Compound, Symmetry, Case, Functional, DOS within ~0.2 eV of EF [states/eV per atom]
CuSbS, Pmn2_1, on the lattice of CuSbSe, GGA-PBEsol, 0.338
IrAl8, I4/mmm, at 10 GPa, r²SCAN, 0.391
A15 V3Ir, Pm-3n, -, WC, 0.654
Ru3ZnSn2, P4/mmm, at 9 GPa, r²SCAN, 0.654